Simulation summary

Calculations on tetragonal (P42/nmc) Hf0.5Zr0.5O2 with Ge on 6.25% of the cation sites (clamped to the polar phase's (001) plane at 0% biaxial strain, in its own lowest orientation, one quasi-random Hf15Zr15Ge2O64 cell) with DFT (LDA) (remark: the same calculation in r2SCAN+rVV10 missed its lab check; the tetragonal cell is distorted, and is tetragonal only on average; functionals disagree widely) yield an average low-frequency dielectric constant at constant strain of 36.0, an ε_⊥ at constant strain (4-fold axis in-plane) of 41.1, an ε_min^S (static, smallest principal value) of 19.0, an intermediate principal static dielectric constant at constant strain of 38.5 and a largest eigenvalue of the static dielectric tensor at fixed strain of 50.4. With r2SCAN+rVV10 with PBEsol's Born charges and ε∞, we obtain for anatase TiO2 with 3 Sn for Ti in 8 formula units (one quasi-random cell, stress-free, space group P2, the ideal anatase cell's axes a ≤ b, single domain at 0 K and fixed strain) (remark: this method missed its lab check) an average static permittivity ⟨ε_s⟩ of 34.8, a static dielectric constant along a of 43.1, a total (electronic + ionic) dielectric constant along b of 43.1 and a c-axis static κ of 18.1. Calculations on anatase TiO2 with 1 Be_Ti + 1 Be_i per 8 f.u. (lowest arrangement found, stress-free, space group P1, the ideal anatase cell's axes a ≤ b, single domain at 0 K and fixed strain) with DFT (LDA) (remark: the same calculation in r2SCAN+rVV10 missed its lab check; the cell is polar, so this may be a frozen ferroelectric's response) yield an average static permittivity ⟨ε_s⟩ of 39.4, a static dielectric constant along a of 46.3, a total (electronic + ionic) dielectric constant along b of 49.1 and a c-axis static κ of 22.7. With r2SCAN+rVV10 with PBEsol's Born charges and ε∞, we obtain for rutile TiO2 with 1 Mg for Ti and 1 O vacancy in 8 formula units (lowest arrangement found, (101) film clamped to the lattice of SnO2, space group P1, the ideal rutile cell's axes, single domain at 0 K and fixed strain) (remark: this method missed its lab check; for one orientation of the dopants; the cell is polar, so this may be a frozen ferroelectric's response; undoped rutile TiO2 comes out much too soft) an average static permittivity ⟨ε_s⟩ of 86.6, a static dielectric constant ε_s normal to the film plane of 86.3, a static dielectric constant along a of 67.3, a total (electronic + ionic) dielectric constant along b of 53.3 and a c-axis static κ of 139. Calculations on Sc-doped tetragonal (P42/nmc) HfO2 with Sc on 6.25% of cation sites and compensating vacancies on 1.56% of O sites (clamped to the polar phase's (111) plane at +3% biaxial strain, in its own lowest orientation, one quasi-random Hf30Sc2O63 cell) with DFT-PBEsol (remark: the same calculation in r2SCAN+rVV10 missed its lab check; the tetragonal cell is distorted, and is tetragonal only on average) yield an average low-frequency dielectric constant at constant strain of 28.6, an out-of-plane static permittivity at fixed strain, fourfold axis about 55° from the film normal of 22.7, an ε_min^S (static, smallest principal value) of 19.0, an intermediate principal static dielectric constant at constant strain of 25.2 and a largest eigenvalue of the static dielectric tensor at fixed strain of 41.6. With r2SCAN+rVV10, we obtain for the polar Pca2₁ phase of Hf0.5Zr0.5O2 with 12.5 cat.% La and compensating vacancies on 3.12% of O sites ((001) film at +2% biaxial strain, one quasi-random Hf14Zr14La4O62 cell) (remark: not checked against measurements; the polar phase is strongly distorted) an average low-frequency dielectric constant at constant strain of 28.4, an ε_zz^S (static, z along the film normal) of 31.9, a direction-averaged optical permittivity of 4.78, an ε_11^S (static, a = long axis) of 23.6, an ε_22^S (static) of 29.7 and a static dielectric constant along the polar c axis at fixed strain of 31.9. Calculations on Y-doped m-HfO2 (P21/c), 6.25 cat% Y, with 1.56% compensating O vacancies (clamped to the polar phase's (111) plane at +2% biaxial strain, in its own lowest orientation, one quasi-random Hf30Y2O63 cell) with DFT (LDA) (remark: not checked against measurements) yield an average low-frequency dielectric constant at constant strain of 18.3, a static ε_zz at fixed strain, z along the film normal, the long axis at about 55° and the twofold axis at about 55° to z, and z within the obtuse angle of 18.7, a direction-averaged optical permittivity of 5.07, an ε_min^S (static, smallest principal value) of 15.5, an intermediate principal static dielectric constant at constant strain of 19.1 and a largest eigenvalue of the static dielectric tensor at fixed strain of 20.1. Calculations on monoclinic (P21/c) ZrO2 (clamped to the polar phase's (101) plane at -3% biaxial strain, in its own lowest orientation) with DFT (LDA) (remark: not checked against measurements; the monoclinic phase is strongly distorted) yield an average low-frequency dielectric constant at constant strain of 23.0, a static permittivity normal to the film (at fixed strain, with its long axis at about 45° to the film's normal, its twofold axis in the film's plane and the normal within its acute angle) of 21.8, a direction-averaged optical permittivity of 5.30, an ε_min^S (static, smallest principal value) of 17.9, an intermediate principal static dielectric constant at constant strain of 21.1 and a largest eigenvalue of the static dielectric tensor at fixed strain of 30.1. With DFT (LDA), we obtain for RP Ba3Ti2O7 ((001) film at +2% biaxial strain, space group Fmm2, the ideal Ruddlesden-Popper cell's axes a ≤ b, single domain at 0 K and fixed strain) (remark: the same calculation in r2SCAN+rVV10 missed its lab check; the cell is polar, so this may be a frozen ferroelectric's response) an average static permittivity ⟨ε_s⟩ of 36.9, a static dielectric constant ε_s normal to the film plane of 23.2, a static dielectric constant along a of 43.8, a total (electronic + ionic) dielectric constant along b of 43.8 and a c-axis static κ of 23.2. With r2SCAN+rVV10 with PBEsol's Born charges and ε∞, we obtain for perovskite-type KNbO3 ((001) film at +2% biaxial strain, space group Amm2, pseudocubic axes a ≤ b, single domain at 0 K and fixed strain) (remark: this method missed its lab check; the cell is polar, so this may be a frozen ferroelectric's response) an average static permittivity ⟨ε_s⟩ of 47.1, a static dielectric constant ε_s normal to the film plane of 103, a static dielectric constant along a of 19.4, a total (electronic + ionic) dielectric constant along b of 19.5 and a c-axis static κ of 103. Calculations on tetragonal (P42/nmc) ZrO2 with N on 3.12% of the anion sites and compensating vacancies on 1.56% of the O sites (stress-free, Zr32O61N2 cell) with r2SCAN+rVV10 (remark: this method missed its lab check) yield an average low-frequency dielectric constant at constant strain of 44.2, an ε_min^S (static, smallest principal value) of 19.8, an intermediate principal static dielectric constant at constant strain of 55.3 and a largest eigenvalue of the static dielectric tensor at fixed strain of 57.6. Calculations on rutile TiO2 with 4 In for Ti and 2 O vacancies in 8 formula units (lowest arrangement found, stress-free, space group Imma, the ideal rutile cell's axes a ≤ b, single domain at 0 K and fixed strain) with r2SCAN+rVV10 with PBEsol's Born charges and ε∞ (remark: this method missed its lab check; the rutile cell is probably only metastable; undoped rutile TiO2 comes out much too soft) yield an average static permittivity ⟨ε_s⟩ of 18.6, a static dielectric constant along a of 14.9, a total (electronic + ionic) dielectric constant along b of 14.9 and a c-axis static κ of 25.8. With DFT (LDA), we obtain for a CaTiO3-based perovskite alloy with 1 Ga on the Ti sublattice and 1 F on the O sublattice per 8 formula units (lowest arrangement found, stress-free, space group P1, pseudocubic axes a ≤ b ≤ c, single domain at 0 K and fixed strain) (remark: the same calculation in r2SCAN+rVV10 missed its lab check; functionals disagree on how polar it is; the cell is polar, so this may be a frozen ferroelectric's response; r2SCAN+rVV10 overestimates undoped CaTiO3's permittivity) an average static permittivity ⟨ε_s⟩ of 135, a static dielectric constant along a of 85.5, a total (electronic + ionic) dielectric constant along b of 118 and a c-axis static κ of 201. With DFT-PBEsol, we obtain for polar orthorhombic (Pca21) Hf0.5Zr0.5O2 with N on 3.12% of the anion sites and compensating vacancies on 1.56% of the O sites (stress-free, one quasi-random Hf16Zr16O61N2 cell) an average low-frequency dielectric constant at constant strain of 24.0, an ε_11^S (static, a = long axis) of 21.3, an ε_22^S (static) of 25.7 and a static dielectric constant along the polar c axis at fixed strain of 25.0. Calculations on the P21/c monoclinic phase of HfO2 with Y dopants on 6.25% of cation sites and Nb co-dopants on 6.25% (clamped to the polar phase's (001) plane at -2% biaxial strain, in its own lowest orientation, one quasi-random Hf28Y2Nb2O64 cell) with DFT-PBEsol (remark: not checked against measurements) yield an average low-frequency dielectric constant at constant strain of 18.2, a strain-clamped static relative permittivity normal to the film, longest cell axis out of plane and unique twofold axis in plane of 15.4, a direction-averaged optical permittivity of 5.09, an ε_min^S (static, smallest principal value) of 15.1, an intermediate principal static dielectric constant at constant strain of 19.3 and a largest eigenvalue of the static dielectric tensor at fixed strain of 20.3. Calculations on anatase TiO2 co-doped with 1 La substituting for Ti and 1 interstitial Li per 8 formula units (lowest arrangement found, stress-free, space group P1, the ideal anatase cell's axes a ≤ b, single domain at 0 K and fixed strain) with DFT-PBEsol (remark: the same calculation in r2SCAN+rVV10 missed its lab check; the cell is polar, so this may be a frozen ferroelectric's response) yield an average static permittivity ⟨ε_s⟩ of 37.4, a static dielectric constant along a of 33.3, a total (electronic + ionic) dielectric constant along b of 54.2 and a c-axis static κ of 24.7.